Simulation summary

GaPdLaN [P4/nmm, #129], neutral missing gallium atom, supercell of 32 atoms; PBEsol+DMFT; highest long-lived on-site d-electron moment in the paramagnetic (PM) phase 0.018 μ_B; largest instantaneous d-shell magnetic moment 0.730 μ_B
FeCo [P-6m2, #187]; PBEsol+DMFT; highest long-lived on-site d-electron moment in the paramagnetic (PM) phase 1.558 μ_B; largest instantaneous d-shell magnetic moment 2.296 μ_B
L12 TiPt3 [Pm-3m]; PBEsol+DMFT; highest long-lived on-site d-electron moment in the paramagnetic (PM) phase 0.106 μ_B; largest instantaneous d-shell magnetic moment 1.554 μ_B
Al6Cu2Ni3Co [P4mm, #99], gold substituting for nickel (site 2 of 3), doped with 16.7% gold; PBEsol+DMFT; highest long-lived on-site d-electron moment in the paramagnetic (PM) phase 0.265 μ_B; largest instantaneous d-shell magnetic moment 1.320 μ_B